Computed values

According to r²SCAN ΔSCF on r²SCAN+rVV10 geometries, a surface Al atom (bonded to 6 Ru and 4 Al, and to Al of the adsorbate; 0.1 Å below the adsorbate-free surface's top heavy atom) beside intact adsorbed Al(NMe2)3 on clean (110) surface of RuAl (surface coverage 1.00 nm⁻²) (remark: its lab check passed, but had no case like this; its calibration, in a metal, may not carry over) has a core-level Al 2p3/2 binding energy (from the Fermi level, calibrated to one measured line) of 71.77 eV.

According to HSE06 ΔSCF on r²SCAN+rVV10 geometries, a surface Al atom (bonded to 4 O, and to Si of the adsorbate; 1.4 Å below the adsorbate-free surface's top heavy atom) beside reacted SiH2 (turned into H3OSi (with OH from the slab, on Al)) on a-Al₂O₃ with OH coverage of 7.2 nm⁻² (surface coverage 0.90 nm⁻²) (remark: its lab check passed, but had no case like this; one small patch, and a learned potential made the glass; the surface is metastable, as it has a lower form; its calibration, in a metal, may not carry over; other products may be lower) has a core-level Al 2p3/2 binding energy (from the vacuum level of the adsorbate-free surface, calibrated to one measured line) of 79.22 eV.

At the HSE06 ΔSCF on r²SCAN+rVV10 geometries level, a surface Al atom (bonded to 3 N, and to N of the adsorbate; level with the adsorbate-free surface's top heavy atom; one of 2 alike) beside intact adsorbed SiMe2(NMe2)2 on bare AlN(10-10) (coverage 1.08 per nm²) (remark: its lab check passed, but had no case like this; its calibration, in a metal, may not carry over; at best metastable, as a reacted form is lower) shows a core-level Al 2p3/2 binding energy (from the vacuum level of the adsorbate-free surface, calibrated to one measured line) of 77.90 eV.

According to PBEsol ΔSCF on r²SCAN+rVV10 geometries, an Al atom (bonded to 3 Br) of gaseous aluminium tribromide (AlBr3) (isolated gas-phase molecule) (remark: its lab check passed, but lacked some of these elements; its calibration, in a metal, may not carry over) has a core-level Al 2p3/2 binding energy (from the vacuum level, calibrated to one measured line) of 82.05 eV.